Calculated properties

GeGaSbTe4, sheet, +1.2% biaxial strain in its plane; DFT-PBE; total energy per atom referenced to zero strain 1.890 meV per atom; average in-plane stress (tensile positive) 1.200 N/m
Ga$_2$Al$_3$P$_3$As$_2$ in Cm, (100) in-plane biaxial strain of -4.5%; DFT (LDA); total energy per atom referenced to zero strain 47.52 meV per atom; average in-plane normal stress (+ tensile, − compressive) -8.409 GPa
In$_2$GaN$_2$As in P3m1, uniaxial strain ∥ [0001]: +2%, transverse dimensions constant; PBE+D3; total energy per atom referenced to zero strain 4.179 meV per atom; uniaxial stress (+ tensile, − compressive) 3.399 GPa
A-type Y$_2$O$_3$ in P$\bar{3}$m1, (10$\bar{1}$0) in-plane biaxial strain of -1%; DFT-PBEsol; total energy per atom referenced to zero strain 1.276 meV per atom; average in-plane normal stress (+ tensile, − compressive) -1.391 GPa
HgZnS$_2$ in P3m1, (11$\bar{2}$0) in-plane biaxial strain of +3%; PET-OMat-S (machine-learned potential); total energy per atom referenced to zero strain 12.52 meV per atom; average in-plane normal stress (+ tensile, − compressive) 2.828 GPa
zinc-blende GaN in F-43m, +2.4% uniaxial strain along [001], other dimensions held; Tersoff (force field); total energy per atom referenced to zero strain 5.734 meV per atom; uniaxial stress (+ tensile, − compressive) 6.647 GPa
GaAl7As8 in C2/m, -2.25% uniaxial strain along [100]; GFN1-xTB (tight binding) (remark: doubtful: it relaxed to a cell whose proportions differ from the given one's by over 8%); total energy per atom referenced to zero strain 3.103 meV per atom; uniaxial stress (+ tensile, − compressive) -3.175 GPa
8H-ZnS in P6$_3$mc, (0001) in-plane biaxial strain of +1.2%; PET-OMat-S (machine-learned potential); total energy per atom referenced to zero strain 2.649 meV per atom; average in-plane normal stress (+ tensile, − compressive) 1.721 GPa